Computed values

| Compound | Theory | Remark | Result |
|---|---|---|---|
| a-La₀.₉Al₀.₁O₁.₅ in contact with gallium nitride | dielectric-dependent PBE0 | a learned potential made the glass | calculated insulator gap 5.28 eV |
| hexagonal magnesium (101̄1) on top of α-Ge₃N₄ (101̄0) | r²SCAN+rVV10 | - | shortest distance across 1.97 Å; interface dipole -0.109 eV |
| hexagonal NbAu₂ (112̄0)/cubic lead sulfide (100) interface | r²SCAN+rVV10 with HSE06 band edges | this method failed a lab check: a barrier's change between two metals on one substrate | hole barrier 0.269 eV |
| cubic gallium antimonide (100) on top of monoclinic gallium oxide (100) | r²SCAN+rVV10 | - | work of separation 0.610 J/m²; shortest distance across 2.01 Å; interface dipole 0.210 eV |